r2SCAN gives RuSbTe (Pmn21) a mean Bader basin volume (Ru) of 18.3 Å³, a mean Bader basin volume (Sb) of 23.8 Å³ and a mean Bader basin volume (Te) of 25.7 Å³. r2SCAN predicts that Ta4WMn5 (P4/mmm, no. 123) has a mean Bader basin volume (Ta) of 14.3 Å³, a mean Bader basin volume (W) of 16.0 Å³ and a mean Bader basin volume (Mn) of 13.2 Å³. r2SCAN predicts that Ir4Zn2SnGe (P4/mmm, no. 123) has a mean Bader basin volume (Ir) of 17.9 Å³, a mean Bader basin volume (Zn) of 9.8 Å³, a mean Bader basin volume (Sn) of 13.8 Å³ and a mean Bader basin volume (Ge) of 11.0 Å³. r2SCAN predicts that VW2Cr (P4/mmm) has a mean Bader basin volume (V) of 9.9 Å³, a mean Bader basin volume (W) of 17.6 Å³ and a mean Bader basin volume (Cr) of 10.9 Å³. r2SCAN predicts that LaPd2SnBi (P4/nmm) has a mean Bader basin volume (La) of 24.2 Å³, a mean Bader basin volume (Pd) of 22.2 Å³, a mean Bader basin volume (Sn) of 22.8 Å³ and a mean Bader basin volume (Bi) of 26.6 Å³. r2SCAN gives ScHfAu (C2/m, no. 12) a mean Bader basin volume (Sc) of 11.9 Å³, a mean Bader basin volume (Hf) of 21.5 Å³ and a mean Bader basin volume (Au) of 28.5 Å³. r²SCAN+U gives BaSr7MnTi7O24 (R3m) a mean Bader basin volume (Ba) of 19.8 Å³, a mean Bader basin volume (Sr) of 15.4 Å³, a mean Bader basin volume (Mn) of 6.7 Å³, a mean Bader basin volume (Ti) of 6.6 Å³ and a mean Bader basin volume (O) of 12.4 Å³. r2SCAN gives ScRhSi2 (Pnma, no. 62) a mean Bader basin volume (Sc) of 10.4 Å³, a mean Bader basin volume (Rh) of 19.1 Å³ and a mean Bader basin volume (Si) of 15.5 Å³.